Simulation summary

According to HSE06 on r²SCAN geometries, a Ga atom (bonded to 4 O; 3.39 Å from the defect) at interstitial H (charge -1; as a hydroxyl; nearest metals Zn at 2.3 Å, Ga at 2.5 Å, Ga at 3.1 Å, Zn at 3.4 Å and Ga at 3.4 Å) in amorphous Ga-Zn oxide (Ga:Zn = 2:1) (remark: such values missed their lab check; a learned potential made the glass; metals trap two of the electrons) has a ⁷¹Ga NMR quadrupolar coupling parameter C_Q of -17.3 MHz.